Calculated properties

Formula; Theory; Sn-F bond distance to the departing ligand in the reactant complex [Å]; Summed Wiberg-Mayer bond order to the departing ligand; Relaxed force constant of the bond that breaks [N/m]; Bader charge of the leaving ligand in the reactant [e]; Electronic bond dissociation energy without fragment relaxation [kJ mol⁻¹]
the gas-phase reaction SnF4 → SnF3 + F; PBE0-D3(BJ); 1.879; 0.66; 444; -0.68; 441